Calculated properties

## asymmetric 35.4° grain boundary (1 -4 1)/(-11 -4 5) (Σ27) in fcc Ir
DFT-r2SCAN results
excess volume per area: 0.39 Å
shortest Ir-Ir distance: 2.48 Å

## diamond cubic Si in Fd-3m, vanadium (V, which isn't a vacancy) on Si's site, charge 0, spin 1/2, about D2d symmetry
r2SCAN on HSE06 geometries results
remark: the ground state is unsure; sensitive to the k-mesh
net spin on all the Si atoms: -0.34 electrons
net spin on all the V atoms: 1.34 electrons

## N_S in free-standing monolayer 2H-MoS₂
DFT-HSE06 results
remark: a lower bound, as the guest's own compounds aren't counted; not checked against measurements
formation energy when neutral (Mo-rich, with N from N2 gas): 0.81 eV
formation energy when neutral (S-rich, with N from N2 gas): 2.27 eV

## amorphous SiO₂ with 4.1 OH/nm², TaCl5 adsorbed on a full inhibitor layer of (dimethylamino)trimethylsilane (bound by SiMe3(NMe2) + H* → SiC3H9* + C2H7N; 2.8 per nm²), less one molecule per cell,, A = 1.45 nm² per cell
r2SCAN+rVV10 results
remark: not checked against measurements; one patch of a glass that a learned potential made; the slab has a lower form
molecular adsorption energy (negative if bound): -0.85 eV

## the reaction cyclo[C(CH(CH3)2)CHCHC(CH2)CHCH]* → cyclo[C(C(CH3)2)CHCHC(CH2)CHCH]* + H* on Ru(0001)
harmonic transition-state theory on optB88-vdW//rev-vdW-DF2 results
remark: the same calculation in rev-vdW-DF2 missed its lab check on barriers
log10 of the forward rate constant in s⁻¹ (200 °C): 7.7
log10 of the forward rate constant in s⁻¹ (300 °C): 8.6
log10 of the forward rate constant in s⁻¹ (400 °C): 9.2
log10 of the backward rate constant in s⁻¹ (300 °C, per site at unit coverages): 6.8

## reaction Si(OSiH₃)(OH)₂-OSiH₃ + HO₂⁻ (aq, Si-O cleavage, anion O-O bond kept, SiO₂ cluster model), 3 additional explicit water molecules, 1 M etchant, associative mechanism
LC-ωPBE-D3(BJ)/SMD//B3LYP-D4 results
remark: this method missed its lab check; the change with temperature is unreliable
log10 of the Eyring rate per bond in s⁻¹ (80 °C, 1 mol/L of etchant): 1.9

## non-crystalline In-Ga oxide of metal composition In:Ga = 3:1, O atom (neighbours In at 2.13 Å (which has 5 O), In at 2.16 Å (6 O), In at 2.22 Å (5 O), In at 2.31 Å (6 O)), no defects, quench #3
r2SCAN ΔSCF results
remark: not checked against measurements; a learned potential made the glass
core-level O 1s binding-energy shift (relative to its element's mean in the defect-free film): 0.33 eV

## CH₂F₂ on fluorinated monoclinic HfO₂(1̄11) with 18.3 F/nm², non-dissociative adsorption, θ = 0.76 nm⁻²
HSE06-D3//r2SCAN+rVV10 results
remark: not checked against measurements; the surface is metastable, as it has a lower form
adsorption energy (negative if bound): -0.40 eV

## low-density a-InGaZnO₄ model with ρ = 4.75 g·cm⁻³, O atom (bonded to 1 Ga and 2 Zn at 1.82 to 1.96 Å), no defects, quench #5
HSE06 on r2SCAN geometries results
remark: such values missed their lab check; a learned potential made the glass
quadrupole coupling C_Q of ¹⁷O: -5.09 MHz

## bare Cu(111) versus methylated amorphous SiO2 (a model of SiOCH), with 2.8 Si-CH3 and 1.4 OH per nm², initial uptake of dicarbonyl(cyclopentadienyl)(ethyl)ruthenium after the inhibitor (dimethylamino)trimethylsilane (100 Pa; a layer with a one-molecule gap in each cell wherever it stays, which leaves SiOCH with none), precursor at 10 Pa
transition-state theory on rev-vdW-DF2//r2SCAN+rVV10 (no better than guessing on published processes) results
remark: this method missed its lab check on sticking probabilities; first steps on ideal surfaces, not a film's selectivity; one patch of a glass that a learned potential made; the limits are for a further step that takes 1 s or no time; the slab may have a lower form; this approach missed its lab check on selectivity; uptake on Cu(111) may be too low
lower limit of log10 of the uptake rate on Cu(111) over that on SiOCH (150 °C): 3.9
lower limit of log10 of the uptake rate on Cu(111) over that on SiOCH (250 °C): 2.3
lower limit of log10 of the uptake rate on Cu(111) over that on SiOCH (350 °C): 0.9
upper limit of log10 of the uptake rate on Cu(111) over that on SiOCH (150 °C): 10.3
upper limit of log10 of the uptake rate on Cu(111) over that on SiOCH (250 °C): 7.4
upper limit of log10 of the uptake rate on Cu(111) over that on SiOCH (350 °C): 5.8

## amorphous silicon oxyfluoride (SiOF) whose F atomic fraction is 7% (represented by Si₃₆F₈O₆₈), reaction Si-O + HCl → Si-Cl + H-O of one molecule with one Si-O bond, single reaction site picked for a low TS: breaking bond 1.63 Å, first shell of attacked Si 4 O, first shell of leaving O 2 Si, angle at leaving atom 132°
r2SCAN+rVV10 results
remark: this method missed its lab check on reaction energies; the glass is a bond-switching model
reaction energy (from the free gas and the empty glass, negative if favourable): 0.72 eV

## amorphous In-Ga-Zn-O (In:Ga:Zn = 2:1:1), Zn atom (bonded to 5 O; to 4 O without the defect; 3.73 Å from the defect) at interstitial H (charge -1; as a hydroxyl; nearest metals Ga at 2.5 Å, Ga at 2.6 Å, In at 2.7 Å, In at 2.7 Å and In at 2.8 Å)
DFT-r2SCAN results
remark: such values missed their lab check; a learned potential made the glass; metals trap two of the electrons, and in HSE06 such forms are almost never as stable as charge +1; includes a lasting rearrangement of the glass
quadrupole coupling C_Q of ⁶⁷Zn: 18.0 MHz
field-gradient asymmetry η: 0.76

## the product complex of the gas-phase ligand exchange IrF6 + AlCl3 → IrClF5 + AlCl2F, quartet
PBE0-D3(BJ)//ωB97X-D3(BJ) results
remark: not checked against measurements; strong spin-orbit coupling is left out
enthalpy at 298 K relative to the separated reactants: -163.3 kJ/mol

## Pt on Se's site in free-standing monolayer 2H-MoSe2
dielectric-dependent range-separated hybrid r2SCAN results
remark: such values missed their lab check
transition level above valence band (0/-1): 2.10 eV
transition level below conduction band (0/-1): 0.34 eV
transition level relative to the vacuum level (0/-1): -3.89 eV

## charge-compensated Sc-doped tetragonal Hf₀.₅Zr₀.₅O₂ (P42/nmc) with Sc on 6.25% of cation sites and vacancies on 1.56% of O sites, lattice-matched to the polar phase's (111) plane under -1% biaxial strain, own minimum-energy orientation, cation disorder from a single Hf₁₅Zr₁₅Sc₂O₆₃ SQS
r2SCAN+rVV10 results
mean Born effective charge of Sc: 3.94 e
mean Born effective charge of Hf: 5.27 e
mean Born effective charge of Zr: 5.38 e
mean Born effective charge of O: -2.66 e

## zinc-blende GeSi, I-for-Ge substitution (I_Ge)
DFT-r2SCAN results
remark: the spin is unsure
unpaired electrons (charge +2): 1
unpaired electrons (charge 0): 1
local moment on the I atom (charge +2, in its PAW sphere): 0.05 μB
local moment on the I atom (charge 0, in its PAW sphere): 0.08 μB